compound  theory  V$_{th}$ [V]  areal carrier density in the channel [10¹²/cm²]
high-k/metal gate stack of HfN over 2.1 nm HfO$_{2}$ over 0.5 nm SiO$_{2}$ with 3 C incorporated in the oxygen plane  drift-diffusion with the PBEsol/HSE06 barrier  0.245  7.90